DFT results

With r2SCAN+rVV10, we obtain for Cd1 Mg1 S1 Se1 (P3m1) a highest phonon frequency ω_max of 357 1/cm, a highest zone-centre LO frequency of 357 1/cm, a ⟨ωph⟩ of 182 1/cm, a Debye temperature from the mean phonon frequency of 348 K, a largest gap in the phonon spectrum of 0 1/cm and a zero-point vibrational energy of 33.8 meV/atom.
Calculations on chalcopyrite BeGeAs2 with r²SCAN yield a highest phonon frequency ω_max of 546 1/cm, a highest zone-centre LO frequency of 546 1/cm, a ⟨ωph⟩ of 264 1/cm, a Debye temperature from the mean phonon frequency of 506 K, a largest gap in the phonon spectrum of 194 1/cm and a zero-point vibrational energy of 49.1 meV/atom.
Calculations on NaCN2H (Pbcm) with r²SCAN yield a highest phonon frequency ω_max of 3468 1/cm, a highest zone-centre LO frequency of 3467 1/cm, a ⟨ωph⟩ of 735 1/cm, a Debye temperature from the mean phonon frequency of 1411 K, a largest gap in the phonon spectrum of 1213 1/cm and a zero-point vibrational energy of 136.8 meV/atom.
Calculations on fluorcaphite (SrCa4(PO4)3F) with r²SCAN yield a highest phonon frequency ω_max of 1123 1/cm, a ⟨ωph⟩ of 434 1/cm, a Debye temperature from the mean phonon frequency of 832 K, a largest gap in the phonon spectrum of 341 1/cm, a zero-point vibrational energy of 80.7 meV/atom and a constant-volume specific heat capacity at 298 K of 0.667 J/g·K.
With r²SCAN, we obtain for B6 O1 (Cmcm) a highest phonon frequency ω_max of 1163 1/cm, a ⟨ωph⟩ of 750 1/cm, a Debye temperature from the mean phonon frequency of 1438 K, a largest gap in the phonon spectrum of 43 1/cm, a zero-point vibrational energy of 139.4 meV/atom and a constant-volume specific heat capacity at 298 K of 0.872 J/g·K.
Calculations on Ag1 Cu1 In2 S8 Sn2 (Imm2) with r²SCAN yield a highest phonon frequency ω_max of 372 1/cm, a ⟨ωph⟩ of 191 1/cm, a Debye temperature from the mean phonon frequency of 367 K, a largest gap in the phonon spectrum of 13 1/cm, a zero-point vibrational energy of 35.5 meV/atom and a constant-volume specific heat capacity at 298 K of 0.358 J/g·K.
Calculations on Ba1 Cr1 La2 O5 (Immm) with r2SCAN+U (remark: has imaginary modes; may be too low, without LO-TO splitting) yield a highest phonon frequency ω_max of 730 1/cm.
With r²SCAN, we obtain for Ba3 O6 Pt1 Zn1 (R-3c) a highest phonon frequency ω_max of 609 1/cm, a highest zone-centre LO frequency of 609 1/cm, a ⟨ωph⟩ of 264 1/cm, a Debye temperature from the mean phonon frequency of 506 K, a largest gap in the phonon spectrum of 44 1/cm and a zero-point vibrational energy of 49.1 meV/atom.
With r²SCAN, we obtain for Ca10(PO4)6S (P-3) a highest phonon frequency ω_max of 1141 1/cm, a highest zone-centre LO frequency of 1141 1/cm, a ⟨ωph⟩ of 439 1/cm, a Debye temperature from the mean phonon frequency of 843 K, a largest gap in the phonon spectrum of 334 1/cm and a zero-point vibrational energy of 81.7 meV/atom.
Calculations on B6 Ba3 O16 Si2 (P-1) with r²SCAN yield a highest phonon frequency ω_max of 1457 1/cm, a highest zone-centre LO frequency of 1448 1/cm, a ⟨ωph⟩ of 567 1/cm, a Debye temperature from the mean phonon frequency of 1088 K, a largest gap in the phonon spectrum of 103 1/cm and a zero-point vibrational energy of 105.4 meV/atom.
In experiments on B6As (R-3m), the Debye temperature is 940 K (boron carbide type, rhombohedral, from elastic constants, from sound velocities). With r²SCAN, we obtain for B6As (R-3m) a highest phonon frequency ω_max of 1034 1/cm, a ⟨ωph⟩ of 651 1/cm, a Debye temperature from the mean phonon frequency of 1249 K, a largest gap in the phonon spectrum of 41 1/cm, a zero-point vibrational energy of 121.1 meV/atom and a constant-volume specific heat capacity at 298 K of 0.610 J/g·K.
Calculations on Cr2 Mn1 S1 Se3 (Cm) with r²SCAN yield a highest phonon frequency ω_max of 351 1/cm, a highest zone-centre LO frequency of 346 1/cm, a ⟨ωph⟩ of 186 1/cm, a Debye temperature from the mean phonon frequency of 356 K, a largest gap in the phonon spectrum of 0 1/cm and a zero-point vibrational energy of 34.5 meV/atom.